[HISS] near-interface carbon interstitial in SiO2/4H-SiC(1-100), 1.0 Å into the amorphous SiO2 from interface 2, bonded to 1 C + 1 O at charge +2, bonded to 1 C + 1 O + 1 Si at charge -2 (remark: one site in one model; includes a wider rearrangement of the stack; the defect moves or rebonds away from this site; not converged with the cell's size; the same calculation in HSE06 missed its lab check): effective correlation energy U (charge +1) = -0.11 eV, effective correlation energy U (charge 0) = 3.98 eV, effective correlation energy U (charge -1) = 0.27 eV